First-principles data

compound & symmetry & case & functional & result \\
\hline
GaAgSTe & Cc & - & PBEsol & K$_0$ 58 GPa \\
Pt$_3$Ti$_3$ScY$_2$ & Amm2 & - & SevenNet-l3i5 (machine-learned potential) & atomic volume 20.2 A^3/atom \\
Pd$_2$K$_4$TeSe$_3$ & Cm & - & r2SCAN & Hill-averaged shear modulus G$_H$ 10.06 GPa; VRH Young's modulus 27.00 GPa; mixing energy relative to K$_2$PdSe$_2$ and K$_2$PdTe$_2$ in the Cmc21 structure 9.981 meV per atom; Poisson's ratio ν$_H$ in the Hill approximation 0.342; v$_L$ (polycrystal) 3.183 km s⁻¹; v$_t$ (polycrystal) 1.559 km s⁻¹ \\
Ni$_2$YbGe$_2$ & I4/mmm & (100) face, thickness t = 8.0 Å & r2SCAN & surface energy per unit area 1.45 J m⁻² \\